a single Pt adatom on W(211)
functional: RPBE
remark: the same calculation in r2SCAN+rVV10 missed its lab check on metal adatoms
adatom adsorption energy, E$_{ads}$ = E(slab+atom) − E(slab) − E(atom): -6.021 eV

a single O adatom on Zr(0001)
functional: RPBE
remark: not checked against measurements; the program warned about an electronic state; the slab's magnetism may be an artefact
adatom adsorption energy, E$_{ads}$ = E(slab+atom) − E(slab) − E(atom): -8.477 eV

a single Hf adatom on monolayer MoSe2
functional: r2SCAN+rVV10
remark: this method missed its lab check on metal adatoms; the adatom is metastable, as it's lower once it enters or rearranges the surface; functionals disagree on its spin
adatom adsorption energy, E$_{ads}$ = E(slab+atom) − E(slab) − E(atom): -2.312 eV

single N adatom on the Mo(100) surface
functional: r2SCAN+rVV10
remark: not checked against measurements; the slab's magnetism may be an artefact
adatom adsorption energy, E$_{ads}$ = E(slab+atom) − E(slab) − E(atom): -7.379 eV

single Bi adatom on the Re(0001) surface
functional: RPBE
remark: the same calculation in r2SCAN+rVV10 missed its lab check on metal adatoms
adatom adsorption energy, E$_{ads}$ = E(slab+atom) − E(slab) − E(atom): -3.189 eV

single Mg adatom on the Ag(111) surface
functional: RPBE
remark: the same calculation in r2SCAN+rVV10 missed its lab check on metal adatoms
adatom adsorption energy, E$_{ads}$ = E(slab+atom) − E(slab) − E(atom): -0.894 eV

single Sn atom adsorbed on clean RuAl(110)
functional: r2SCAN+rVV10
remark: this method missed its lab check on metal adatoms; the slab's magnetism may be an artefact
adatom adsorption energy, E$_{ads}$ = E(slab+atom) − E(slab) − E(atom): -4.647 eV

single Bi adatom on the Rh(111) surface
functional: r2SCAN+rVV10
remark: this method missed its lab check on metal adatoms; the slab's magnetism may be an artefact
adatom adsorption energy, E$_{ads}$ = E(slab+atom) − E(slab) − E(atom): -4.335 eV

single H adatom on the Au(111) surface
functional: RPBE
remark: not checked against measurements
adatom adsorption energy, E$_{ads}$ = E(slab+atom) − E(slab) − E(atom): -1.922 eV

single Ga adatom on the Zn(0001) surface
functional: RPBE
remark: the same calculation in r2SCAN+rVV10 missed its lab check on metal adatoms
adatom adsorption energy, E$_{ads}$ = E(slab+atom) − E(slab) − E(atom): -1.471 eV

adsorbed In monomer on the p(2×2) buckled-dimer phase of clean Si(100)
functional: rev-vdW-DF2
remark: the same calculation in r2SCAN+rVV10 missed its lab check on metal adatoms
adatom adsorption energy, E$_{ads}$ = E(slab+atom) − E(slab) − E(atom): -2.584 eV

single Ir adatom on bare C54-TiSi2(001)
functional: rev-vdW-DF2
remark: the same calculation in r2SCAN+rVV10 missed its lab check on metal adatoms; the adatom is metastable, as it's lower once it enters or rearranges the surface; the thin slab distorts; the surface is metastable, as it has a lower form
adatom adsorption energy, E$_{ads}$ = E(slab+atom) − E(slab) − E(atom): -7.789 eV

single Pt adatom on the Al(110) surface
functional: PBEsol
remark: the same calculation in r2SCAN+rVV10 missed its lab check on metal adatoms; the adatom is metastable, as it's lower once it enters or rearranges the surface
adatom adsorption energy, E$_{ads}$ = E(slab+atom) − E(slab) − E(atom): -8.063 eV

a single W adatom on two layers of pseudomorphic Mo on Ta(110)
functional: RPBE
remark: the same calculation in r2SCAN+rVV10 missed its lab check on metal adatoms; the added element's arrangement is assumed
adatom adsorption energy, E$_{ads}$ = E(slab+atom) − E(slab) − E(atom): -5.954 eV

single Zr adatom on the Cu(100) surface
functional: RPBE
remark: the same calculation in r2SCAN+rVV10 missed its lab check on metal adatoms
adatom adsorption energy, E$_{ads}$ = E(slab+atom) − E(slab) − E(atom): -3.815 eV

a single In adatom on diamond(111), with one H on each top C atom
functional: PBEsol
remark: the same calculation in r2SCAN+rVV10 missed its lab check on metal adatoms
adatom adsorption energy, E$_{ads}$ = E(slab+atom) − E(slab) − E(atom): -0.215 eV